Calculated properties

Na2ZnGeSeS3 in #8, in the unit cell of Na2ZnSnSeS3
functional: SCAN
calculated smallest direct gap: 1.517 eV

KSeO2Br in #11
functional: GGA-PBEsol
calculated smallest direct gap: 1.705 eV

SrMg2N2 in #164, (0001) biaxial strain, ε = -1%
functional: HSE
calculated smallest direct gap: 2.916 eV

SrZrAs2O8 in C2/m
functional: HSE
calculated smallest direct gap: 5.428 eV

SrAl2C2 in #164, (0001) biaxial strain, ε = +1.6%
functional: LDA (VWN)+SOC
calculated smallest direct gap: 1.354 eV

ScSBr in #12
functional: DFT-LDA
calculated smallest direct gap: 2.413 eV

BaSrScNbO6 in #8, (001) biaxial strain, ε = -0.5%
functional: evGW@r²SCAN
calculated smallest direct gap: 5.332 eV

ordered Ga0.4Al0.6P0.6Sb0.4 in #160, in the unit cell of Ga2Al3P3As2
functional: HSE
calculated smallest direct gap: 0.771 eV